ReSTe in P-6m2, at 2 GPa by r²SCAN+rVV10 → density of states within about 0.2 eV of the Fermi level 0.811 states/eV per atom
LiMg in P-6m2 by r2SCAN meta-GGA → density of states within about 0.2 eV of the Fermi level 0.443 states/eV per atom, mean Fermi velocity 8.892 10⁵ m/s
antiperovskite MgCo3C by GGA-PBEsol → density of states within about 0.2 eV of the Fermi level 0.749 states/eV per atom, spin polarisation near the Fermi level -51.32 %, largest spin moment on one atom 0.365 μB
CeN in Fm-3m by DFT-LDA → density of states within about 0.2 eV of the Fermi level 0.982 states/eV per atom, mean Fermi velocity 2.644 10⁵ m/s
TaC (tantalum monocarbide) in No. 189 by r2SCAN meta-GGA → density of states within about 0.2 eV of the Fermi level 0.556 states/eV per atom
PtNiSi2 in No. 26, +1% isotropic strain within the (010) plane by GGA-PBEsol → density of states within about 0.2 eV of the Fermi level 0.232 states/eV per atom
NiSi in P213, on the lattice of RuSi by revPBE → density of states within about 0.2 eV of the Fermi level 0.412 states/eV per atom
NbSSe, sheet by GFN1-xTB (tight binding) → density of states within about 0.2 eV of the Fermi level 1.535 states/eV per atom